DFT-HSE06 predicts that tetragonal ordered Cd0.25Hg0.25Zn0.5Se in I-4 has a ρ of 6.069 g cm⁻³, a nearest-neighbor distance averaged over all atoms of 2.522 angstrom, a cell length a of 5.945 angstrom, a lattice constant c of 11.76 angstrom, an average distance from Cd to its 4 nearest neighbors of 2.653 angstrom and an average distance from Hg to its 4 nearest neighbors of 2.669 angstrom.
DFT-PBEsol gives CaCoSn in P4/nmm (remark: without LO-TO splitting) a highest optical phonon frequency at Γ of 224 cm⁻¹.
r²SCAN+D4 predicts that perovskite bismuth indate in Pna21 ((001) plane strained biaxially by +2.4%) has a strain-induced change in total energy of 9.435 meV per atom and a mean in-plane stress σ_∥ (positive = tensile) of 4.529 GPa.
HISS predicts that orthorhombic CaPtGeSi2 in Fmm2 has an average volume per atom of 18.1 Å3/atom.
PET-OMat-S (machine-learned potential) predicts that Pb2SiGe3 in P3m1 (remark: without LO-TO splitting) has a highest optical phonon frequency at Γ of 295 cm⁻¹.
DFT-PBEsol gives tetragonal Cu10CoNi in I4/mmm (with the lattice vectors of Ir10CoNi) a mean density of states in a window of roughly ±0.4 eV centred on E_F of 0.681 states/eV per atom, a spin polarization near E_F of -47.47 % and a maximum local spin moment of 1.759 Bohr magnetons.
DFT-PBEsol gives C15 NbCo2 in Fd-3m (+1% biaxial strain in the (001) plane) a lowest q = 0 optical phonon frequency ν_opt (minus sign if imaginary) of -79.27 cm⁻¹.
MVS gives tetragonal Ca3STe2 in I4/mmm a harmonic average of the effective mass of holes over crystal directions of 0.399 m₀.
DFT-r2SCAN gives tetragonal MgGa2SnN4 in I-42m an average volume per atom of 12.6 Å3/atom.
SevenNet-0 (machine-learned potential) predicts that La2Pd2PBiO2 in P4mm (remark: doubtful: it relaxed to a cell whose proportions differ from the given one's by over 8%) has a ΔH_f of -1.81 eV/atom.
DFT-PBEsol predicts that NbTi2InB in P4/mmm has a calculated E_g of 0.00 eV.
DFT-r2SCAN gives InGa3As3Sb in Pm (on the lattice of InGa3P3Sb) (remark: without LO-TO splitting) a highest optical phonon frequency at Γ of 278 cm⁻¹.
PET-OMat-S+D3(BJ) (machine-learned potential) predicts that Mg2SnSiN4 in I-42m (-3% uniaxial strain along [100]) has an average volume per atom of 12.0 Å3/atom.
MS-PBEl predicts that monoclinic Li5GaO4 (pentalithium gallate) in P2/m has an electron effective mass m* of 0.53 m₀.
DFT-HSE06 gives rhombohedral ordered Mg0.5Cd0.5Te in R3m a calculated E_g of 2.15 eV.
DFT-r2SCAN predicts that tetragonal CuPt4Al5 in P4/m has a ΔH_f of -0.86 eV/atom.
DFT-r2SCAN gives Cd2Hg2ZnS5 in R3m (-1.5% biaxial strain in the (0001) plane) an average volume per atom of 24.0 Å3/atom.
rVV10 predicts that trigonal HfPbS3Te in P3m1 (with the lattice vectors of HfSnS3Te) has a lowest q = 0 optical phonon frequency ν_opt (minus sign if imaginary) of 18.86 cm⁻¹.
DFT-PBEsol gives monoclinic Cd4MgBeSe5Te in Cm (remark: doubtful) a ⟨ε_∞⟩ of 7.057 and a long-wavelength index of refraction (isotropic average) of 2.656.
DFT-PBEsol gives rhombohedral Ba2PtSi in R3m a mean density of states in a window of roughly ±0.2 eV centred on E_F of 0.753 states/eV per atom, an average v_F of 2.791 10⁵ m/s, a Voigt–Reuss–Hill shear modulus of 6.66 GPa, a VRH-averaged elastic modulus E of 17.71 GPa, a C11 of 51.00 GPa and a C12 of 20.74 GPa.
MACE-MPA-0 (machine-learned potential) predicts that Nb2Se5 in C2/m (remark: doubtful: it relaxed to a cell whose proportions differ from the given one's by over 8%; without LO-TO splitting) has a highest optical phonon frequency at Γ of 249 cm⁻¹.
vdW-DF3-opt2 predicts that hexagonal KAgTe in P-6m2 has a lowest q = 0 optical phonon frequency ν_opt (minus sign if imaginary) of 51.06 cm⁻¹.
vdW-DF-cx predicts that hexagonal MoRu2Ni in P-6m2 has a ΔH_f of 0.12 eV/atom.
WC predicts that trigonal Ta2TiCo9 in P-3m1 has a mean density of states in a window of roughly ±0.4 eV centred on E_F of 1.192 states/eV per atom.